| compound | space group | system | theory | remark | result |
|---|---|---|---|---|---|
| SiSb4Se7 | P-3m1 | - | r²SCAN+rVV10 | - | a-axis lattice constant 3.998 Å; c-axis length 22.50 Å; ρ 5.695 g/cm^3; mean nearest-neighbour distance 2.795 Å |
| SnHfTe4 | C2/m | - | r²SCAN+D3(BJ) | - | ρ 6.886 g/cm^3; mean nearest-neighbour distance 2.892 Å; a-axis lattice constant 13.68 Å; b 3.957 Å; c-axis length 7.274 Å; cell angle beta (conventional cell) 98.42 degrees |
| CdMg7O8 | R-3m | - | r2SCAN meta-GGA | - | CBM effective mass 0.71 m₀ |
| Co7Ge | Fm-3m | - | DFT (PBEsol) | - | E_form -0.02 eV per atom |
| Co4Ge | C2/c | - | r2SCAN meta-GGA | doubtful | E_form 0.05 eV per atom |
| ZrB2C | R-3m | in the unit cell of UB2C | DFT (PBEsol) | - | softest optical mode frequency at q = 0 (negative if unstable) -87.64 cm-1 |
| SnNiCuAu | Ama2 | - | r2SCAN meta-GGA | - | E_form -0.02 eV per atom |
| C6H2I2N2O | P212121 | - | DFT-LDA | doubtful: it includes the strain energy of another functional's geometry | E_form 0.09 eV per atom |
| HgBe3Se4 | P-43m | - | HSE06 hybrid DFT | - | cell volume per atom 19.9 Å3/atom |
| RuW4Ta5 | P4/mmm | - | PET-OMat-S (machine-learned potential) | - | E_form -0.17 eV per atom |
| NbTaK2O6 | Cm | - | optB88-vdW | doubtful | harmonic average of the effective mass of holes over crystal directions 1.779 m₀ |
| Mg2Zn2TeS3 | Cm | - | MACE-MPA-0 (machine-learned potential) | without LO-TO splitting | top zone-centre optical mode 306 cm-1 |
| In2CuAg2 | I4mm | - | AM05 | - | electronic density of states near the Fermi level (within about 0.2 eV) 0.277 states/eV per atom |
| Ti3Sr2BaO9 | P-3m1 | under uniaxial strain of +2.4% in the [11-20] direction | SevenNet-0 (machine-learned potential) | - | cell volume per atom 12.7 Å3/atom |
| Nb6Mg3O11 | P-3m1 | under biaxial strain of -2.25% in the (0001) plane | MN12-SX | - | calculated Eg 1.26 eV |
| PtCo2Fe3Mn2 | C2/m | - | DFT (PBEsol) | - | net magnetic moment μ 2.20 μB/atom |
| Al5Rh4Ti | P4/mmm | under biaxial strain of -1.5% in the (001) plane | r2SCAN meta-GGA | - | out-of-plane strain normal to (001) 1.937 % |
| IrTa4 | I4/m | - | DFT (PBEsol) | - | cell volume per atom 16.8 Å3/atom |
| VLiPO5 | Aem2 | - | HSE03 | - | calculated Eg 3.21 eV |
| Pt2Pd3Ni3 | Pmmm | on the lattice of Fe2Pd3Ni3 | DFT (PBEsol) | - | mean nearest-neighbour distance 2.547 Å; ⟨dNN⟩ (Pt site, 12-fold coordination) 2.597 Å |
| Al4PtCo3 | Pmmm | in the unit cell of Ru3PtAl4 | DFT (PBEsol) | - | electronic density of states near the Fermi level (within about 0.2 eV) 0.473 states/eV per atom; spin polarisation in the vicinity of the Fermi level 53.59 %; highest spin magnetic moment among all atomic sites 0.587 μ_B |
| CClN | I4mm | at 4.5 GPa | r2SCAN meta-GGA | - | calculated lowest direct band-gap energy E_dir 4.857 eV |
| MnZnB | Cmmm | - | HSE06 hybrid DFT | doubtful: it relaxed to a cell whose proportions differ from the given one's by over 8% | cell volume per atom 12.7 Å3/atom |
| GaAlSc2N4 | Pm | - | r2SCAN meta-GGA | - | calculated lowest direct band-gap energy E_dir 3.248 eV |
| HgAu2SiSeTe3 | P1 | - | DFT (PBEsol) | doubtful: the gap is so narrow that the bands may be inverted | CBM effective mass 0.30 m₀ |
| W2TiO8 | P-3m1 | in the unit cell of ZrW2O8 | N12 | - | CBM effective mass 1.05 m₀ |
| Nb6Cr5Ni | Immm | - | DFT (PBEsol) | - | electronic density of states near the Fermi level (within about 0.4 eV) 0.946 states/eV per atom; G_VRH 66.65 GPa; modulus of elasticity (Hill average) 181.5 GPa; Hill-averaged Poisson ratio 0.361; longitudinal wave velocity of the polycrystalline aggregate 6.020 km s⁻¹; S-wave velocity of the polycrystalline material 2.804 km s⁻¹ |
| Ga3NbHf4 | I4/mmm | - | SG4 | - | E_form -0.40 eV per atom |
| AuZn2Pb | P4/mmm | - | PET-OMAD-S (machine-learned potential) | - | bulk modulus B0 71 GPa |
| WUB4 | Cmmm | under biaxial strain of +1% in the (001) plane | r2SCAN meta-GGA | doubtful | cell volume per atom 10.7 Å3/atom |
| Na2HI | P4/mmm | - | r2SCAN meta-GGA | - | harmonic average of the effective mass of holes over crystal directions 1.379 m₀; median optical transition energy 7.219 eV |
| Ag2MgCaCs2S4 | C222 | - | r2SCAN meta-GGA | - | strong-absorption edge at α = 10 × 10⁴ cm⁻¹ 3.626 eV; reflectivity at 589 nm 14.56 %; real refractive index (589 nm) 2.234; optical constant k at λ = 589 nm 0.000; real refractive index (193 nm) 1.591; optical constant k at λ = 193 nm 1.279 |